Calculated properties

r2SCAN+rVV10 gives PaCa$_{2}$LiS$_{5}$ [Cmc2$_{1}$] a volume of 24.6 Å³/atom. r2SCAN predicts that Co$_{2}$SrB$_{2}$ [I4/mmm] has a volume of 13.6 Å³/atom. r2SCAN predicts that AlGaAg$_{4}$ [P-1] has a volume of 16.7 Å³/atom. r2SCAN+rVV10 predicts that Nb$_{4}$GaTe$_{6}$Se$_{2}$ [Imm2] has a volume of 26.0 Å³/atom. r2SCAN predicts that Zn$_{4}$Mg$_{5}$Ca$_{2}$ [Immm] has a volume of 21.9 Å³/atom. r2SCAN+rVV10 gives C$_{13}$H$_{12}$Br$_{2}$N$_{4}$OZn [P-1] a volume of 10.9 Å³/atom. r2SCAN gives Bi$_{2}$PdNi [P-3m1] a volume of 20.9 Å³/atom. r2SCAN gives Mo$_{2}$EuKO$_{8}$ [P-1] a volume of 14.5 Å³/atom.